Simulation summary

Si(III)-Si(III)-O migration pathway for silicon at the SiO₂/Si(001) interface (model B, entry 2, Si-Si = 2.26 Å, Si-O-Si = 125°) by r2SCAN (CP2K, on a learned potential's structure) => E_f (relative to the atom in c-Si) 4.40 eV, diffusion barrier 0.337 eV
Be hopping along O-Si⁴⁺-O at a Si(001)/SiO2 interface, model B (around 6: Si-O-Si 128° and 131°) at +5.0% strain by PET-MAD (a learned potential) => hop reaction energy (E_FS − E_IS) 0.190 eV, diffusion barrier 2.10 eV
As for Si in plane 5 (site 1, with 4 Si as neighbours) at a contact of amorphous Ti0.50Si0.50 on Si, sample 3 by r2SCAN (VASP, relaxed) => E_seg relative to the bulk -0.00776 eV, electron Schottky barrier shift Δφ_Bn -0.380 eV, dopant-induced volume change 3.60 Å3
O/Be(1 ML)/Cu/Ni(111) (ε = -3%) by PET-MAD (a learned potential) => adsorption energy ΔE_O at θ = 1/4 ML -5.25 eV, adsorption energy E_ads of the O added between 1/4 and 1/2 ML -5.75 eV, incremental adsorption energy of O from 1/2 to 1 ML coverage -5.04 eV, out-of-plane O vibration frequency at 1/4 monolayer 436 1/cm
a Σ3 twist (110) grain boundary in Rh by PET-MAD (a learned potential) => grain-boundary energy γ_GB 1.15 J m-2, grain-boundary free volume 0.329 Å
B for Si in the film (site 7, with 6 Ti and 2 Si as neighbours) at a contact of amorphous Ti0.50Si0.50 on Si, sample 8 by a tunnelling model on HSE06 with spin–orbit coupling => log10(ρc [Ω·cm²]) -8.34
oxygen chemisorbed on a one-atom-thick technetium overlayer on the (0001) face of rhenium at +6 percent strain by PET-MAD (a learned potential) => adsorption energy ΔE_O at θ = 1/4 ML -5.06 eV, adsorption energy E_ads of the O added between 1/4 and 1/2 ML -4.62 eV, incremental adsorption energy of O from 1/2 to 1 ML coverage -4.06 eV, out-of-plane O vibration frequency at 1/4 monolayer 497 1/cm
S_Si at the a-Ti₀.₅₀(Si,Ge)0.50/Si₀.₅Ge₀.₅ contact (wide sample 5, layer 5, site 4, nearest neighbors: 4 Si) by r2SCAN => dopant-induced volume change 3.79 Å3, residual energy (dopant removed) 0.00035 eV, absolute residual volume change after dopant removal 0.24 Å3